crystal	space group	system	functional	result	observed
VNb₅CaO₁₆	Amm2	-	PBE+U	unit-cell edge length a 3.841 Å; b-axis lattice constant 10.57 Å; lattice parameter c 14.69 Å	-
TiSi (titanium monosilicide)	Cmmm	+2% biaxial strain in the (001) plane	PBE	unit-cell edge length a 3.728 Å; b-axis lattice constant 4.270 Å; lattice parameter c 3.751 Å; mass per unit volume 4.224 g/cm^3; ⟨d_NN⟩ 2.644 Å; min. Ti–1NN distance 2.644 Å	unstrained TiSi (orthorhombic, Pnma): density = 4.34 g/cm³ (printed as specific gravity)